DFT results

At the LDA level, ZnMoO$_{4}$ (I4$_{1}$/a, No. 88) (remark: doubtful: it includes the strain energy of another functional's geometry) shows an E$_{form}$ of -2.05 eV/atom. Experimentally, ZnMoO4 (P-1) has a formation enthalpy of -1139.7 kJ/mol.
At the HSE06 level, Zr$_{5}$SiN$_{8}$ (R$\bar{3}$m, No. 166) shows an E$_{form}$ of -1.36 eV/atom.
At the r²SCAN level, ordered Cs$_{0.5}$K$_{0.25}$Rb$_{0.25}$AuSe (Imm2, No. 44) (uniaxially strained by +2% along [100]) shows an orientationally averaged electronic relative permittivity ε$_{r}$,∞ of 4.271 and a direction-averaged n(0) of 2.067.
According to SevenNet-l3i5 (machine-learned potential), Ta$_{3}$Cu$_{2}$ (I4/mmm, No. 139) has a G$_{VRH}$ of 43.42 GPa, a VRH-averaged elastic modulus E of 120.8 GPa, a C$_{11}$ of 208.6 GPa, a C$_{12}$ of 172.6 GPa, a C$_{13}$ of 164.5 GPa and a C$_{33}$ of 250.6 GPa.
According to r²SCAN, In$_{5}$Ga (C2/m, No. 12) has an E$_{form}$ of 0.04 eV/atom.
At the r²SCAN level, BeCd$_{3}$Se$_{4}$ (P$\bar{4}$3m, No. 215) shows a density of 5.390 g/cm³, an avg. NN distance r$_{NN}$ of 2.419 Å, a lattice parameter a of 5.887 Å, a mean separation ⟨d⟩ between beryllium and its 4 closest neighbors of 2.280 Å and a mean separation ⟨d⟩ between cadmium and its 4 closest neighbors of 2.651 Å.
According to r²SCAN, Ta$_{2}$TiC$_{3}$ (P4/nmm, No. 129) has an intrinsic resistivity at 300 K of 21.0 μΩ-cm.
According to r²SCAN, In4AsSb3 (P3m1) has an E$_{form}$ of -0.25 eV/atom.
According to r2SCAN+D4, Cu$_{2}$SiTe$_{2}$S (Cm, No. 8) has a DOS within ~0.4 eV of E$_{F}$ of 0.253 states/eV per atom.
At the r2SCAN+rVV10 level, Mo2GaC MAX phase (P63/mmc) (+2% biaxial strain in the (0001) plane) shows a cell volume per atom of 13.3 Å^3/atom.
At the rSCAN level, BaPbSe$_{2}$ (P4/mmm, No. 123) shows a cell volume per atom of 33.1 Å^3/atom.
According to HISS, TaVCSe$_{2}$ (P3m1, No. 156) has a theoretical bandgap of 0.00 eV.
According to mBEEF, Zr$_{2}$AuZn (P4/mmm, No. 123) has a DOS within ~0.2 eV of E$_{F}$ of 0.957 states/eV per atom and an avg. Fermi velocity v$_{F}$ of 3.683 10⁵ m/s.
At the r²SCAN level, RbLi2F3 (Immm) shows an ε$_{s}$ of 7.6.
According to PBEsol, ordered Ga$_{0.5}$Al$_{0.5}$P$_{0.25}$Sb$_{0.75}$ (Amm2, No. 38) has a K$_{0}$ of 58 GPa.
According to PBEsol, ordered Ba$_{0.5}$Sr$_{0.5}$S$_{0.25}$Se$_{0.75}$ (Pmmm, No. 47) has an ε$_{s}$ of 14.8.
According to PBEsol, Pd$_{7}$Te (Fm$\bar{3}$m, No. 225) has a K$_{0}$ of 184 GPa.
At the SevenNet-l3i5 (machine-learned potential) level, ordered Ba$_{2}$SiSe$_{1.5}$S$_{2.5}$ (P1, No. 1) shows a K$_{0}$ of 24 GPa.
At the LDA level, GaAlNP (Cc) (remark: doubtful) shows an effective mass of electrons of 0.33 m0.
At the HSE12s level, AgCu$_{7}$ (P4/mmm, No. 123) shows a theoretical bandgap of 0.00 eV.
According to r²SCAN, SrIn$_{2}$I$_{4}$ (C2/m, No. 12) (remark: without LO-TO splitting) has a top zone-centre optical mode of 131 cm^-1.
According to HSE03, L12 TiRh$_{3}$ (uniaxially strained by -3% along [111]) has a softest optical mode frequency at q = 0 (negative if unstable) of 162.0 cm^-1.
At the MACE-MPA-0 (machine-learned potential) level, VWRhPt (Pmmm, No. 47) (remark: without LO-TO splitting) shows a top zone-centre optical mode of 204 cm^-1.
At the HSE06 level, HfSe (P-6m2) shows a DOS within ~0.2 eV of E$_{F}$ of 0.065 states/eV per atom.